Q: What does DFT (r2SCAN) give for MgZnH4Se2O10 (P-1) (remark: doubtful: it includes the strain energy of another functional's geometry)?
A: The mixing enthalpy with respect to C2/c MgH2SeO5 and C2/c ZnH2SeO5 is -0.317 meV atom⁻¹.